[PBEsol ΔSCF on r²SCAN+rVV10 geometries] pristine (-111) facet of m-HfO2, surface Hf atom (bonded to H and 6 O; 1.3 Å below the adsorbate-free surface's top heavy atom) beside reacted SiH3(NiPr2) (split into C6H16NSi (on O) and H (on Hf)), coverage 0.76 per nm² (remark: its lab check passed, but had no case like this; its calibration, in a metal, may not carry over; other products may be lower; less sure for a transition metal in a compound): core-level Hf 4f7/2 binding energy (from the vacuum level of the adsorbate-free surface, calibrated to one measured line) = 20.99 eV